CdSeO3 (Pnma), +3.38% shear strain between [010] and [100] | DFT-LDA | calculated energy gap 3.11 eV